one adsorbed Al atom on a (110)-oriented Cu substrate compressed by 3% along both in-plane directions was studied in r2SCAN+rVV10 (remark: the adatom is metastable, as it's lower once it enters or rearranges the surface), where its place-exchange energy with a surface atom equals -0.004 eV.